Formula, Symmetry, Case, Theory, Remark, Result
GaS, R-3m, "Ni substituting for Ga, 1 in 14", r²SCAN, -, net magnetic moment of the simulation cell (spin only) 1 μ_B; maximum local spin moment 0.811 μ_B
BaLa2Te4, #63, "Sb dopant on a Te site (next to 2 Ba and 2 La), 1 in 16", GGA-PBEsol, -, net magnetic moment of the simulation cell (spin only) 1 μ_B; maximum local spin moment 0.429 μ_B
FrCdCl3, #221, "neutral missing Fr atom, 40-atom cell", GGA-PBEsol, doubtful, net magnetic moment of the simulation cell (spin only) 1 μ_B
SrRu2O6, #162, "Si dopant on an O site, 5.56% Si", GAM, "doubtful: a missing or small moment may come from starting with too little spin, or none", net magnetic moment of the simulation cell (spin only) 0.000 μ_B; maximum local spin moment 0.001 μ_B
LiLa2MoO6, #14, "neutral missing O atom (site 3 of 3), 40-atom cell", GGA-PBEsol, -, net magnetic moment of the simulation cell (spin only) 6 μ_B
LiBC2O4F2, #63, "N dopant on an O site (site 1 of 2), 1 in 16", GGA-PBEsol, -, net magnetic moment of the simulation cell (spin only) 1 μ_B; maximum local spin moment 0.417 μ_B
Cs2ScAgF6, Fm-3m, "neutral Ag-on-Sc antisite, 40-atom cell", MS0, -, net magnetic moment of the simulation cell (spin only) 1.999 μ_B; maximum local spin moment 0.457 μ_B
CoCr2O4, #141, "Cu dopant on a Co site, 1 in 4", r²SCAN, -, net magnetic moment of the simulation cell (spin only) 14 μ_B; maximum local spin moment 2.829 μ_B
HfSiC2, #186, "Al dopant on a Si site (site 1 of 2), 8.33% Al", HSE, "doubtful: the k-mesh, or the interpolation on it, may be too coarse", net magnetic moment of the simulation cell (spin only) 1 μ_B; maximum local spin moment 0.108 μ_B
BaAgF5, #2, "neutral missing F atom (site 3 of 5), 28-atom cell", LDA, -, net magnetic moment of the simulation cell (spin only) 1 μ_B
Rb2NaP, #194, "neutral missing P atom, 32-atom cell", GGA-PBEsol, "doubtful: the moment doesn't fit the electron count, so bands are partly filled on this k-mesh", net magnetic moment of the simulation cell (spin only) 0.889 μ_B; maximum local spin moment 0.020 μ_B
TlSnCl3, #2, "In dopant on a Sn site, 1 in 6", rVV10, -, net magnetic moment of the simulation cell (spin only) 1 μ_B; maximum local spin moment 0.282 μ_B
ordered HfS1.75Se0.25, -, "neutral missing Hf atom (site 2 of 4) in a sheet, 36-atom cell", SCAN+rVV10, "doubtful: the moment doesn't fit the electron count, so bands are partly filled on this k-mesh", net magnetic moment of the simulation cell (spin only) 1 μ_B; maximum local spin moment 0.399 μ_B
CuFeSe2, #111, "neutral Ar interstitial, 32-atom cell", HSE, -, net magnetic moment of the simulation cell (spin only) 0.000 μ_B; maximum local spin moment 3.589 μ_B
tetragonal HfO2, -, "Fe dopant on a Hf site, 6.25% Fe", GGA-PBEsol, -, net magnetic moment of the simulation cell (spin only) 4 μ_B; maximum local spin moment 2.986 μ_B
Bi2S3, P-1, "Ti substituting for Bi (site 2 of 3), 1 in 12", OFR2, -, net magnetic moment of the simulation cell (spin only) 1 μ_B; maximum local spin moment 0.823 μ_B